With PBEsol, we obtain for Al2MgSeS3 in Cm, monoclinic a bulk elastic modulus of 43 GPa. With PET-MAD-S 1.6 (machine-learned potential), we obtain for TiHf6N7 in R-3m, rhombohedral a bulk elastic modulus of 231 GPa. With MACE-MPA-0+D3(BJ) (machine-learned potential), we obtain for Mg2CdS2Se in Cmc21 a bulk elastic modulus of 53 GPa. With PBEsol, we obtain for BaIrSnGe in P4/nmm a bulk elastic modulus of 59 GPa.